Computed values

When the gas-phase insertion MoCl5 + SiH2 → Mo(SiH2Cl)Cl4 is calculated with ωB97M-V//ωB97X-D3(BJ) (remark: this method missed its lab check on transition metals' reaction enthalpies), the heat of reaction ΔH at 298 K is -294.5 kJ mol⁻¹, the free enthalpy of reaction Δ_rG at 100 °C and 1 bar is -233.9 kJ mol⁻¹, the free enthalpy of reaction Δ_rG at 200 °C and 1 bar is -217.3 kJ mol⁻¹, the free enthalpy of reaction Δ_rG at 300 °C and 1 bar is -200.9 kJ mol⁻¹ and the free enthalpy of reaction Δ_rG at 400 °C and 1 bar is -184.6 kJ mol⁻¹.

When an O atom (bonded to 1 In and 2 Ga; 2.85 Å from the defect) at an O vacancy holding one H (charge +1; as H on metal; the missing O was bonded to 2 Ga and 1 Zn; nearest metals Ga at 1.8 Å, Ga at 1.9 Å, Zn at 2.6 Å, Zn at 3.0 Å and Zn at 3.2 Å) in amorphous InGaZnO4 of low density (5.24 g/cm³) is calculated with HSE06 on r2SCAN geometries (remark: such values missed their lab check; a learned potential made the glass), the C_Q(¹⁷O) is 7.02 MHz.

When the etch step *HfBr + HBr(g) → *HfBr-Br + H (on 1 O) (HBr splitting its H-Br bond; once the site has reacted with 1 HBr) on amorphous HfO2 with an unpassivated surface (1.19 nm² cell) is calculated with transition-state theory on ωB97M-V//r2SCAN+rVV10 (remark: not checked against measurements; a barrierless path may exist; a lower path may exist; one patch of a glass that a learned potential made), the lg(r/s⁻¹) per free surface site at 250 °C, starting from the gas at a pressure of 1 Torr is -0.6, the lg(r/s⁻¹) per free surface site at 600 °C, starting from the gas at a pressure of 1 Torr is 0.3, the log10 k (k in s⁻¹) at 25 °C, starting from the adsorbed state is -2.9, the log10 k (k in s⁻¹) at 250 °C, starting from the adsorbed state is 3.3 and the log10 k (k in s⁻¹) at 600 °C, starting from the adsorbed state is 6.6.

When the etch step H(g) → H (on its neighbour Si), with the surface's Ge-Si parted (the first reaction of H• near the Ge-Si back bond of (*Si)2GeF2; once the site has reacted with 1 F2) on Si0.5Ge0.5(100)-(2×1), with one F on each dimer atom (at a site where one Si atom starts bonded to Si at 2.35, Ge at 2.39, Ge at 2.39, Ge at 2.40 Å, 1.22 nm² cell) is calculated with HSE06-D3(BJ)//r2SCAN+rVV10 with a ωB97M-V cluster correction (remark: not checked against measurements; one random arrangement of the alloy), the ΔE from the separated reactants to the product is -0.96 eV.

We ran r2SCAN+rVV10//rev-vdW-DF2 on the reaction Mo((CH3)3CN)2(N(CH3)2)2(NH3)* → Mo((CH3)3CN)2(N(CH3)2)(NH3)* + N(CH3)2* on Mo/N-terminated β-Mo2N(001) (remark: the same calculation in rev-vdW-DF2 missed its lab check; the program warned about an electronic state) and found that its reaction barrier measured from the adsorbed reactant is 0.85 eV.

We ran HSE06 hybrid DFT on polar o-Hf0.5Zr0.5O2 with 3.12% of the cations replaced by Mn and 1.56% of the O sites left vacant as compensation (stress-free, one quasi-random Zr16Hf15MnO63 cell) (remark: not checked against measurements) and found that its unit-cell edge length a is 5.252 Å, its lattice constant b is 5.045 Å and its unit-cell edge c is 5.085 Å.

When a Ge_Zr center in monoclinic zirconium dioxide (space group P2_1/c, monoclinic) (charge -1, spin 1/2, about C1 symmetry, nucleus: O with 3 Zr at 2.10 to 2.17 Å, 2.57 Å from the atom with the most spin) is calculated with PBEsol on HSE06 geometries (remark: this charge is never the stable one), the ¹⁷O isotropic hyperfine coupling constant is -47.8 MHz, the electron–nuclear dipolar coupling constant T for ¹⁷O (A∥ = A_iso + 2T) is -9.25 MHz, the ¹⁷O nuclear quadrupole coupling e²Qq/h is 0.60 MHz and the atomic spin population (Voronoi partitioning) is 0.073 electrons.

When the gas-phase reaction SiI3OCH3 → SiI2OCH3 + I is calculated with rev-vdW-DF2//PBE0-D3(BJ), the ΔH_rxn at 298 K is 272.0 kJ mol⁻¹.

When an Pd(110) substrate with a pseudomorphic Ti coating is calculated with r2SCAN+rVV10, the biaxial misfit strain relative to fcc (110) at equal atomic volume (tensile positive) is -5.0 %.

We ran RPBE//rev-vdW-DF2 on Ni(EtCp) adsorbed on Ni/Si-terminated NiSi(111) (remark: the same calculation in rev-vdW-DF2 missed its lab check) and found that its energy of formation from Ni(s), CH4(g) and H2(g) is 6.93 eV.

We ran optB88-vdW//r2SCAN+rVV10 on the reaction Hf(NMe2)4 → Hf(NMe2)3* + NMe2* (Hf(NMe2)4 = tetrakis(dimethylamido)hafnium) at a full inhibitor layer of aniline (bound by aniline → C6H6N* + ½ H2; 2.0 per nm²) on bare Co(0001) (1.47 nm² cell) (remark: not checked against measurements; the inhibitors move aside, over an unknown barrier) and found that its transition-state level, with the zero of energy at the separated reactants is -0.18 eV, its activation barrier relative to the adsorbed state is 1.11 eV and its reaction energy from the separated reactants to the adsorbed products is -0.86 eV.

We ran scalar-relativistic r2SCAN on a neutral Rh atom interacting with a neutral Te atom in vacuum (lowest electronic state found, classical scattering by the repulsive part of the potential, by centre-of-mass energy) (remark: not checked against measurements) and found that its cross section for momentum transfer at an energy of 100 eV is 5.32 Å², its cross section for momentum transfer at an energy of 300 eV is 3.50 Å², its cross section for momentum transfer at an energy of 1000 eV is 1.96 Å² and its cross section for momentum transfer at an energy of 3000 eV is 1.07 Å².